1. W2OsN in P-6m2: r2SCAN meta-GGA bulk elastic modulus 384 GPa
2. RbSn₁₆Si₃Sb₃ in R3m: r2SCAN meta-GGA bulk elastic modulus 35 GPa
3. Ti₂Pt₉Sn in P4/mmm: GGA-PBEsol bulk elastic modulus 250 GPa
4. CuTi₂BSe₂ in P3m1: r2SCAN meta-GGA bulk elastic modulus 117 GPa
5. InAlO₃ in Pna2₁: r2SCAN meta-GGA bulk elastic modulus 165 GPa
6. In2BiTe in P4/mmm: GGA-PBEsol bulk elastic modulus 50 GPa
7. MoOsB3 in P63mc: r2SCAN meta-GGA bulk elastic modulus 319 GPa
8. Ta₈WOsSb₂ in Pmm2: r2SCAN+rVV10 bulk elastic modulus 226 GPa
9. LiLuF₄ (lutetium lithium fluoride) in P4̄2c: r2SCAN meta-GGA bulk elastic modulus 93 GPa [experiment: LiLuF4 (tetragonal I4_1/a, I41/a): bulk modulus = 85 GPa (Birch-Murnaghan fit to experimental P-V data)]
10. K₅Na₂Sr₂Te₃ in P3̄m1: r2SCAN+rVV10 bulk elastic modulus 7 GPa
11. ScTiB₄ in P6/mmm: r2SCAN meta-GGA bulk elastic modulus 225 GPa
12. Ta₂As in P4/nmm: r2SCAN+rVV10 bulk elastic modulus 141 GPa